First-principles data

Formula & Symmetry & System & Functional & Result \\
\hline
ordered PdSe0.5S1.5 & P21 & ε_biax = -2.4% in the (001) plane, all other strains zero & rVV10 & D(E) averaged from about 0.4 eV below to about 0.4 eV above E_F 0.204 states/eV per atom; E_strained − E_unstrained 15.27 meV/atom; half-trace of the in-plane stress tensor (compression negative) -5.242 GPa \\
PtYSiGe & C2/m & - & AM05 & D(E) averaged from about 0.4 eV below to about 0.4 eV above E_F 0.326 states/eV per atom \\
Ga2Cu4N & I41/amd & - & DFT (r2SCAN) & D(E) averaged from about 0.4 eV below to about 0.4 eV above E_F 0.358 states/eV per atom \\
InCo6Fe5 & Immm & ε_biax = +1.6% in the (001) plane, all other strains zero & BEEF-vdW & D(E) averaged from about 0.4 eV below to about 0.4 eV above E_F 0.775 states/eV per atom; spin polarisation of the electronic states near the Fermi level -58.45 %; maximum local spin moment 2.824 μB \\